{"compound": "WC-type molybdenum mononitride", "space_group": "No. 187", "system": "ε_[1-100] = +2%, uniaxial", "method": "DFT (LDA)", "remark": "without LO-TO splitting", "top zone-centre optical mode [cm^-1]": 522}
{"compound": "ordered Ga1.5Al0.5O3", "space_group": "No. 146", "method": "DFT-PBE", "a [Å]": 5.001, "lattice parameter c [Å]": 13.51, "D_calc [g/cm^3]": 5.656, "average nearest-neighbor distance ⟨d_NN⟩ [Å]": 1.927, "shortest Ga–neighbor distance in the first coordination shell [Å]": 1.944, "largest Ga–ligand distance in the first coordination shell [Å]": 2.128}